With MACE-MPA-0 (machine-learned potential), we obtain for Ga3BP4 [Amm2, #38] a bulk modulus of 85 GPa.